Calculated properties

rigid-ion Morse (force field) gives SnGeO4 in Cmmm (+2% biaxial strain in the (001) plane) (remark: without LO-TO splitting) a highest zone-center phonon of 872 cm⁻¹.

PET-OMat-S (machine-learned potential) predicts that Fe1 Ni1 Sn2 in P6/mmm (under 12 GPa pressure) has a volume of 16.2 Å³ per atom.

GFN1-xTB (tight binding) gives a sheet of MoSSe (+1.5% biaxial strain in its plane) a calculated band gap of 1.04 eV.

rev-vdW-DF2 gives ordered Si1.5Sn0.5C in P3m1 a formation energy of 0.15 eV per atom.

HSE06 predicts that LiBeP in P4/nmm (+0.5% biaxial strain in the (001) plane) has a calculated band gap of 1.86 eV.

Stillinger-Weber (force field) predicts that S1 Se2 Te1 Zn4 in I-4 has a shear modulus (Hill average) of 33.28 GPa, a Young's modulus (Hill average) of 87.11 GPa, an elastic constant C11 of 111.3 GPa, an elastic constant C12 of 59.85 GPa, an elastic constant C13 of 58.09 GPa and an elastic constant C33 of 108.2 GPa.

PBE+D3(BJ) predicts that Ruddlesden–Popper Sr3Co2O5Cl2 (uniaxial [110] strain of +1.5%, laterally clamped) (remark: doubtful) has a magnetic moment of 0.30 μB per atom.

LDA predicts that Mn1 Ni2 Pt1 in Pmm2 (+1% equibiaxial strain in (001)) has a density of states within about 0.2 eV of the Fermi level of 1.234 states/eV per atom, a mean Fermi velocity of 2.203 10⁵ m/s, a spin polarisation near the Fermi level of 0.80 % and a largest spin moment on one atom of 3.399 μB.

GGA-PBEsol gives zeta-dimanganese nitride (under uniaxial strain of +2.4% in the [001] direction) a magnetic moment of 1.38 μB per atom.

rev-vdW-DF2 gives WC in Fm-3m (-1.5% biaxial strain in the (110) plane) a lowest optical phonon at the zone centre (negative if imaginary) of 402.8 cm⁻¹.

PET-OMat-S (machine-learned potential) gives Nb2W3C2N3 in Pm (+3% biaxial strain in the (010) plane) a volume of 11.3 Å³ per atom.

GGA-PBEsol gives Ba1 Hf2 O6 Pb1 in P4/mmm (remark: doubtful) a hole mass (harmonic mean over directions) of 1.565 m_e.